DFT results

Crystal & Symmetry & System & Functional & Remark & Result \\
\hline
4H-SiC & P63mc & Sc on Si's site next to interstitial C, 4H polytype, charge +1, Cs symmetry & RPBE at r2SCAN's lattice & - & length of the defect's C-C bond 1.280 Å \\
(100) face of TiN with no adsorbed species & - & recoil ejection of N from the surface, kick 50° from the outward normal at a random open azimuth to the N atom, which has 5 N-Ti bonds to the surface and is outermost, 0.71 nm² cell at 0 K, one trajectory after a recoil of 12.61 eV & r2SCAN molecular dynamics & - & E$_⊥$(N) at t = 6.34 fs 4.77 eV; E$_⊥$(N) at t = 12.65 fs 4.90 eV; E$_⊥$(N) at t = 18.67 fs 3.84 eV; E$_⊥$(N) at t = 26.6 fs 2.21 eV; E$_⊥$(N) at t = 37.5 fs 1.13 eV; E$_⊥$(N) at t = 51.65 fs 0.74 eV \\
amorphous InGaZnO4 (cooled at 270 K/ps) & - & O atom (of a hydroxyl; neighbours Zn at 2.01 Å (which has 4 O), Zn at 2.06 Å (4 O), In at 2.34 Å (6 O); H at 0.968 Å; 0.97 Å from the defect) at interstitial H (charge -1; as a hydroxyl; nearest metals Zn at 2.6 Å, Zn at 2.7 Å, Zn at 2.8 Å, In at 2.9 Å and In at 3.3 Å) & r2SCAN meta-GGA & such values missed their lab check; a learned potential made the glass; metals trap two of the electrons, and in HSE06 such forms are almost never as stable as charge +1; includes a lasting rearrangement of the glass & oxygen-17 quadrupolar coupling C_Q -6.64 MHz; η$_Q$ 0.50 \\
wurtzite zinc oxide & - & $\mathrm{V_{Zn}}$–$\mathrm{Cu_{Zn}}$ pair, charge +1, spin 2, about C1 symmetry, nucleus: O with 1 Cu at 1.90 Å and 3 Zn at 2.01 to 2.03 Å, 1.9 Å from the atom with the most spin, mean of 2 alike & DD-PBE0 on HSE06 geometries & the ground state is unsure; sensitive to the k-mesh & ¹⁷O isotropic hyperfine coupling constant -12.5 MHz; oxygen-17 anisotropic hyperfine constant b, defined by A∥ = a + 2b -8.76 MHz; electric quadrupole interaction constant eQV_zz/h of O-17 -4.21 MHz; Voronoi atomic spin population ρ 0.220 electrons \\
SiH2Cl2 adsorbed on Ni/Si-terminated NiSi(111) precovered with 0.6 iPr-dad per nm² & - & 1.54 nm² cell, iPr-dad: 1,4-diisopropyl-1,4-diazabutadiene & rev-vdW-DF2 & this method missed its lab check on clean surfaces; the clean surface's cell may differ in width & change in adsorbate binding energy from the clean surface (positive = weakened, negative = strengthened) -0.07 eV \\
Al(N(CH3)2)2(CH3) adsorbed on Al-terminated γ-TiAl(110) & - & - & rev-vdW-DF2 & - & shortest bond between an Al atom of the adsorbate and an Al atom of the surface 2.83 Å; shortest Al–Ti bond length between adsorbate and surface 2.97 Å; shortest N–Al bond length between adsorbate and surface 2.00 Å; r(Al–C) within the adsorbate 1.99 Å; r(Al–N) within the adsorbate 2.03 Å; r(C–N) within the adsorbate 1.48 Å \\
the aqueous equilibrium [Ga(H2O)6]³⁺ ⇌ [Ga(OH)(H2O)5]²⁺ + H⁺ & - & - & ωB97M-V/SMD//B3LYP-D4 with 12 explicit outer waters plus a DLPNO-CCSD(T) correction found without them & the same calculation in ωB97M-V/SMD missed its lab check; the method's mean absolute error on like measurements is 1.9 log units; a structure keeps a stray imaginary mode & acid ionization constant (pK_a) at 25 °C 1.4 \\
gas-phase dissociative electron attachment e⁻ + Co(iPr-amd) → Co⁻ + iPr-amd & - & iPr-amd: N,N'-diisopropylacetamidinato & r2SCAN-D4//ωB97X-D3(BJ) & not checked against measurements & thermochemical threshold at 0 K 2.13 eV \\
rearranged OH-terminated amorphous Al$_2$O$_3$ after adsorption of 7.2 HCl/nm² & - & 1.11 nm² surface cell & HSE06//r2SCAN+rVV10 & a rebuilt layer, which a real surface needn't reach; one patch of a glass that a learned potential made & E$_v$ of the slab's upper half relative to E$_{vac}$ -8.59 eV; lowest empty level of the top half of the slab, measured from vacuum -2.37 eV \\
NCH$_2$CH$_2$N/NiAl(110) with mixed Al/Ni termination & - & - & r2SCAN+rVV10//rev-vdW-DF2 & the same calculation in rev-vdW-DF2 missed its lab check & E$_{form}$ (ref. NH$_3$(g), CH$_4$(g), H$_2$(g)) 2.13 eV \\
Si(111) terminated with one F per outermost Si atom & - & etch step (*Si)SiF3 + *Si-F → *Si + *Si + SiF4(g) (SiF4 leaving, with a neighbour's F; once the site has reacted with 2 F2), 1.15 nm² surface cell & r2SCAN+rVV10 & this method missed its lab check on desorption; an adsorbed atom starts beneath the surface & net reaction energy after product desorption 0.04 eV; desorption energy of the gaseous reaction product 0.34 eV \\
(110) face of bare tantalum & - & ordered monolayer of the carboxylic acid C5H10O2 (R-COOH → RCOO* + ½ H2, R = butyl), 4.35 molecules per square nanometre, with 1 in the computational cell & r2SCAN+rVV10 on rev-vdW-DF2 geometries & not checked against measurements; a carboxylate has bent over, and binds through its carbon too & monolayer formation energy per molecule from the uncoated substrate and the vapor (negative values favorable) -3.98 eV \\
Si$_{30}$C$_{10}$O$_{55}$H$_{30}$ model of organosilicate glass (SiCOH) with a methyl-to-silicon ratio of 1:3 & - & reaction Si-CH3 + HCl → Si-Cl + CH4 of one molecule with one Si-CH3 bond, unreacted molecule next to one representative bond, d(Si–C) = 1.83 Å, attacked Si bound to 3 O + 1 C, leaving C to 3 H + 1 Si, angles to the bond at C = 109°, 111°, 112° & r2SCAN+rVV10 & the glass is a bond-switching model & Si–C distance for the scissile bond (attacked to departing atom) 1.83 Å; Si–Cl distance (attacked atom to the molecule's Cl) 3.82 Å; distance between the attacking molecule's chlorine and the transferring hydrogen 1.31 Å; distance between the leaving C and the transferred H 4.53 Å \\
gas-phase oxidative addition Ru(C2H5)Cp(CO) + SiH2Cl2 → RuH(SiHCl2)(C2H5)Cp(CO) & - & - & transition-state theory with Eckart tunneling on r2SCAN-D4//ωB97X-D3(BJ) & the same calculation in ωB97M-V missed its lab check on rates; may be far slower at low pressure & log10(k$_∞$/cm³ molecule⁻¹ s⁻¹) at 100 °C -20.1; log10(k$_∞$/cm³ molecule⁻¹ s⁻¹) at 200 °C -19.0; log10(k$_∞$/cm³ molecule⁻¹ s⁻¹) at 300 °C -18.3; log10(k$_∞$/cm³ molecule⁻¹ s⁻¹) at 400 °C -17.8 \\
solid Ta(C5H15N2Si)2(C7H7)(NtBu) (C5H15N2Si has SMILES CN(C)[N-][Si](C)(C)C, C7H7 has SMILES [CH2-]c1ccccc1) & - & molecular solid, P21/c, 4 f.u. per primitive cell & r2SCAN-D4//rev-vdW-DF2 & the same calculation in rev-vdW-DF2 missed its lab check on differences between like compounds & static sublimation energy without vibrational contributions 130.8 kJ mol⁻¹; enthalpy of sublimation at 298 K, estimated as the static sublimation energy minus 2RT 125.9 kJ mol⁻¹; dispersion component (D4) of the static energy of sublimation 91.8 kJ mol⁻¹ \\
alpha-quartz SiO2 & P3221 & Zr on Si's site next to a vacancy of O, charge +1, spin 1/2, about C1 symmetry, nucleus: O with 2 Si at 1.58 to 1.64 Å, 1.58 Å from the atom with the most spin & r2SCAN on HSE06 geometries & this charge is never the stable one & electric quadrupole interaction constant eQV_zz/h of O-17 -5.03 MHz; Voronoi atomic spin population ρ 0.074 electrons \\
the reaction CCHCHC(C)CC* → CCHCHC(C)C* + C* on Ir(211) & - & - & harmonic transition-state theory on optB88-vdW//rev-vdW-DF2 & the same calculation in rev-vdW-DF2 missed its lab check on barriers & base-10 logarithm of the forward reaction rate constant in s⁻¹ at 200 °C -6.9; base-10 logarithm of the forward reaction rate constant in s⁻¹ at 300 °C -3.4; base-10 logarithm of the forward reaction rate constant in s⁻¹ at 400 °C -1.0; log10 k$_b$ (s⁻¹ per site, unit coverages) at 300 °C -4.8 \\
Ru(C6H6)(chd) adsorbed on Ru(0001) precovered with 7.5 H per nm² & - & 1.59 nm² cell, chd: 1,3-cyclohexadiene & rev-vdW-DF2 & this method missed its lab check on clean surfaces & adsorption energy E$_{ads}$ (negative = bound) -1.61 eV; change in adsorbate binding energy from the clean surface (positive = weakened, negative = strengthened) 0.15 eV \\
osmium & P6$_3$/mmc, no. 194 & W on Os's site at the I2 stacking fault on (0001) & r2SCAN meta-GGA & not checked against measurements; the reference site may not be converged & segregation energy at the site closest to the fault plane (negative = bound) -0.059 eV \\
gaseous AlBr & - & name: aluminium monobromide & ωB97X-D3(BJ) & - & aluminum–bromine distance 2.301 Å \\
clean silicon (001) 2×1 surface with one phosphorus atom just beneath the site & - & reaction SiH4(g) → SiH3* + H* (dissociative adsorption) at the two atoms of one dimer (bare Si and bare Si), 2.36 nm² surface cell & HSE06-D3(BJ)//r2SCAN+rVV10 & r2SCAN+rVV10 missed its lab check on barriers; its electronic state is in doubt & ΔE‡ (from the adsorbed state) 0.24 eV; TS energy vs. separated reactants -0.26 eV; backward reaction barrier 2.18 eV; overall barrier height, largest energy difference between any state and a later, higher one 0.24 eV \\
MgRh6P4 & P-6m2 & r2SCAN structure & PBEsol + Boltzmann transport with a constant mean free path & the same calculation in r2SCAN missed its lab check; the mean Hall coefficient's sign depends on the scattering that is assumed & ordinary R$_H$ (B ∥ a, B → 0, 295 K) -3.72 ×10⁻¹⁰ m³/C; ordinary weak-field Hall coefficient at 295 K with the field along the c axis (negative for electron-like carriers) 7.97 ×10⁻¹⁰ m³/C; direction-averaged initial slope dρ_H/dB of the ordinary Hall resistivity at 295 K (negative if electron-like) 0.175 ×10⁻¹⁰ m³/C \\
SiBr adsorbed on Si-terminated TaSi2(10-12) & - & - & RPBE//rev-vdW-DF2 & the same calculation in rev-vdW-DF2 missed its lab check & E$_{form}$ (ref. SiH$_4$(g), HBr(g), H$_2$(g)) -1.11 eV \\
surface reaction SiClN(C(CH$_3$)(NCH$_3$))(CH$_3$)(ads) → Me-amd(ads) + SiCl(ads) on δ-Ni$_2$Si(100) (Ni termination, b < a < c) & - & Me-amd: N,N'-dimethylacetamidinate & RPBE//rev-vdW-DF2 & not checked against measurements & ΔE of reaction with adsorbates at infinite separation 0.08 eV \\
splitting of Al(CH$_2$CHCH$_2$)I* into AlI* + CH$_2$CHCH$_2$* on the mixed aluminum/iridium-terminated IrAl(110) surface & - & - & harmonic transition-state theory on r2SCAN+rVV10//rev-vdW-DF2 & the same calculation in rev-vdW-DF2 missed its lab check on barriers & base-10 logarithm of the forward reaction rate constant in s⁻¹ at 200 °C 9.3; base-10 logarithm of the forward reaction rate constant in s⁻¹ at 300 °C 9.9; base-10 logarithm of the forward reaction rate constant in s⁻¹ at 400 °C 10.3; log10 k$_b$ (s⁻¹ per site, unit coverages) at 300 °C 5.8 \\
gallium phosphide & F$\bar{4}$3m, no. 216 & antiphase boundary on (112), laterally translated relative to the ideal structure, mean value for the two inequivalent boundaries & r2SCAN meta-GGA & not checked against measurements; the two boundaries charge each other, so it depends on their spacing & fault energy per unit area 874 mJ/m² \\
Zr3Al & Pm-3m & Zr vacancy & PBEsol + dilute-defect thermodynamics & the same calculation in r2SCAN missed its lab check on diffusion in compounds & effective formation energy at 300 °C in the stoichiometric crystal 2.16 eV; effective defect formation energy E$_f$,eff from the local Arrhenius slope of concentration at 300 °C, off-stoichiometric with 0.2 at.% excess Al 1.94 eV; effective defect formation energy E$_f$,eff from the local Arrhenius slope of concentration at 300 °C, off-stoichiometric with 0.2 at.% excess Zr 2.38 eV \\
amorphous WO3 with 4.1 OH per nm² (a model of tungsten's native oxide) & - & reaction [C4H12NSi]H* + Ru(EtCp)2 → [C4H12NSi]Ru(EtCp)* + EtCpH (Ru(EtCp)2 = bis(ethylcyclopentadienyl)ruthenium) at a full inhibitor layer of bis(dimethylamino)dimethylsilane (bound by SiMe2(NMe2)2 + 2 H* → SiC4H13N* + C2H7N; 2.0 per nm²), less one molecule per cell,, 1.46 nm² cell, gas at 10 Pa & transition-state theory on optB88-vdW//r2SCAN+rVV10 & not checked against measurements; a structure isn't fully relaxed; one patch of a glass that a learned potential made; with estimated vibrations & log10(r$_{net}$ / s⁻¹) per site at 150 °C, competing reactions neglected -27.9; log10(r$_{net}$ / s⁻¹) per site at 250 °C, competing reactions neglected -21.8; log10(r$_{net}$ / s⁻¹) per site at 350 °C, competing reactions neglected -18.5 \\
Au_3 cluster on graphene & - & most stable isomer lying flat on the surface & r2SCAN+rVV10 & - & closest Au···Au contact within the cluster 2.54 Å; shortest distance to a surface C atom 3.12 Å; net Bader charge of the cluster -0.32 e; total Hirshfeld spin moment of the cluster 0.6 μ_B; adhesion energy relative to the free cluster frozen in its supported geometry (positive = bound) 0.91 eV \\
gaseous GeH2Et2⁺ & - & doublet, cation of: diethylgermane & ωB97X-D3(BJ) & - & lowest Hirshfeld spin population on one ethyl ligand 0.06; highest Hirshfeld spin population on one ethyl ligand 0.69 \\
amorphous In-Ga-Zn oxide (In:Ga:Zn = 2:2:1) & - & In atom (bonded to 6 O; to 5 O without the defect; 2.64 Å from the defect) at interstitial H (charge -1; as a hydroxyl; nearest metals Zn at 2.5 Å, In at 2.6 Å, In at 2.6 Å, Zn at 2.9 Å and Ga at 3.0 Å) & r2SCAN meta-GGA & such values missed their lab check, which had only other elements; a learned potential made the glass; metals trap two of the electrons, and in HSE06 such forms are almost never as stable as charge +1; includes a lasting rearrangement of the glass & ¹¹⁵In NMR quadrupolar coupling parameter C_Q -121 MHz; η$_Q$ 0.73 \\
T-phase (P42/nmc) Hf$_{0.5}$Zr$_{0.5}$O$_2$ (101) film with 6 layers of metal ions and vacuum on both sides & - & indexed on a 3.6 × 3.6 × 5.2 Å cell, Hf and Zr in alternate planes, bare, doped with 1 Ge for Hf per 45 Å² cell, dopants in the outermost cation layer & one-shot HSE06 on r2SCAN+rVV10 orbitals and geometries & not checked against measurements & energy to incorporate germanium from rutile-structured GeO$_2$ while expelling monoclinic HfO$_2$ 0.152 eV per Ge \\